Computed values

Al3 In1 P4 (P4̄3m) by DFT (r2SCAN) => formation energy from the elements -0.6 eV/atom
N2 Na1 Ta1 (R3̄m) by hybrid DFT (HSE06) => formation energy from the elements -1.0 eV/atom
Ba1 Ge1 O6 Te1 (P6̄c2) by r²SCAN+rVV10 => formation energy from the elements -2.0 eV/atom
Ba1 Cu1 Te3 Y1 (Cmcm) by r²SCAN+rVV10 => formation energy from the elements -1.5 eV/atom
Li1 Nd2 S3 (C2/m) by DFT (r2SCAN) => formation energy from the elements -2.1 eV/atom
Bi4 In1 Te7 (P3̄m1) by r²SCAN+rVV10 => formation energy from the elements -0.3 eV/atom
Mg1 Sn1 (P4/mmm) by DFT (r2SCAN) => formation energy from the elements -0.1 eV/atom
Bi2 Se5 Sn2 (P3̄m1) by r²SCAN+rVV10 => formation energy from the elements -0.4 eV/atom
thortveitite-type In₂Ge₂O₇ (C2/m) by r²SCAN+rVV10 => formation energy from the elements -1.9 eV/atom
Ga2 Te5 (I4/m) by r²SCAN+rVV10 => formation energy from the elements -0.3 eV/atom
Be1 Cd1 P4 Sn2 (I4̄) by r²SCAN+rVV10 => formation energy from the elements -0.2 eV/atom
In1 Si2 Y2 (P4/mbm) by optB86b-vdW => formation energy from the elements -0.7 eV/atom
Ir1 Zn1 (P6̄m2) by DFT (r2SCAN) => formation energy from the elements -0.2 eV/atom
wolframite InNbO₄ by r²SCAN+rVV10 => formation energy from the elements -2.6 eV/atom
Br1 F1 Pb1 (P4/nmm) by DFT (r2SCAN) => formation energy from the elements -1.9 eV/atom
DyCu2Al (P63/mmc) by DFT (r2SCAN) => formation energy from the elements -0.4 eV/atom
Ga1 S1 (R3m) by HSE06+D3 => formation energy from the elements -0.8 eV/atom; vs experiment: Ga1 S1 (P63/mmc): formation enthalpy -209.3 kJ/mol, or -1.085 eV/atom (298 K)
Al1 C2 Li1 N4 (Pbcn) by DFT (r2SCAN) => formation energy from the elements -0.7 eV/atom
Co1 O6 Pt3 (Cmmm) by DFT (r2SCAN) => formation energy from the elements -0.8 eV/atom
Pb4 S4 Sn1 Te1 (R3m) by DFT (r2SCAN) => formation energy from the elements -0.6 eV/atom
Nb3AlB8 (P6/mmm) by DFT (r2SCAN) => formation energy from the elements -0.6 eV/atom
half-Heusler ScNiSb by r²SCAN+rVV10 => formation energy from the elements -1.0 eV/atom
ZnWO4 (P2/c) by r²SCAN+rVV10 => formation energy from the elements -2.2 eV/atom; vs experiment: formation enthalpy -293 kcal/mol (298 K)
K2AgP (Cmcm) by hybrid DFT (HSE06) => formation energy from the elements -0.4 eV/atom
Cu2 S1 Se2 Sn1 (Cmc2₁) by hybrid DFT (HSE06) => formation energy from the elements -0.4 eV/atom
C3 N2 Zr8 (R3̄m) by DFT (r2SCAN) => formation energy from the elements -1.2 eV/atom
Rb3Ag3Bi2 (R-3m) by r²SCAN+rVV10 => formation energy from the elements -0.3 eV/atom
Li1 N2 (P6₃/mmc) by rev-vdW-DF2 => formation energy from the elements -0.4 eV/atom
S2 Sc2 Se1 (P3̄m1) by HSE06+D3 => formation energy from the elements -2.0 eV/atom
Ce1 Mg1 N1 Sb1 (P4/nmm) by r²SCAN+rVV10 => formation energy from the elements -1.1 eV/atom
La2Al2Ge (Cmcm) by DFT (r2SCAN) => formation energy from the elements -0.7 eV/atom
KBa2As (P-3m1) by DFT (r2SCAN) => formation energy from the elements -0.8 eV/atom